DFT results

non-crystalline InGaZnO4 formed by cooling at 270 kelvin per picosecond, O atom (of a hydroxyl; neighbours Zn at 2.04 Å (which has 4 O), Zn at 2.08 Å (4 O), Ga at 2.17 Å (3 O); H at 0.979 Å; 0.98 Å from the defect) at interstitial H (charge -1; as a hydroxyl; nearest metals Zn at 2.4 Å, Zn at 2.5 Å, Ga at 2.5 Å, Zn at 2.9 Å and Zn at 3.1 Å); HSE06 ΔSCF on r2SCAN geometries (remark: a learned potential made the glass; metals trap two of the electrons, and in HSE06 such forms are almost never as stable as charge +1; without the cell's charged background, about 0.2 eV higher per unit of positive charge); O 1s core-level binding energy shift relative to the O average in the defect-free film 1.56 eV
Al(CH3O)(CH3)(a) → Al(CH3O)(a) + CH3(a) at the Al-terminated Al3Ta(110) surface; harmonic transition-state theory on optB88-vdW//rev-vdW-DF2 (remark: the same calculation in rev-vdW-DF2 missed its lab check on barriers); log10(kf/s⁻¹) at 200 °C 1.2; log10(kf/s⁻¹) at 300 °C 3.1; log10(kf/s⁻¹) at 400 °C 4.4; log10 of the reverse rate constant in s⁻¹ at 300 °C, per site at unit coverages 10.8